At the MACE-MPA-0+D3(BJ) (machine-learned potential) level, Al4S3Se3 [P2/m] (-1.5% uniaxial strain along [100]) shows a cell volume per atom of 19.6 Å³ per atom.
According to r²SCAN+rVV10, Ti₃W₄ [Fmmm, No. 69] has a near-Fermi-level density of states (DOS, window half-width ≈ 0.2 eV) of 1.120 states/eV per atom.